First-principles data

## PH2 on Co/Si-terminated CoSi(100)
rev-vdW-DF2 results
nearest-neighbour P_ads–Co_surf distance: 2.15 angstrom
nearest-neighbour P_ads–Si_surf distance: 2.27 angstrom
P–H bond length in the adsorbate: 1.42 angstrom